1. Sr₂Sb₂Se₅ in Ima2, No. 46: r²SCAN+rVV10 shifted to the HSE06 gap refractive index extrapolated to infinite wavelength 3.22, electronic contribution to the dielectric constant 10.4, n(589 nm) 3.09, long-wavelength birefringence 0.328, birefringence at a wavelength of 589 nm 1.305, absorption threshold for vertical transitions at α = 1 μm⁻¹ 0.88 eV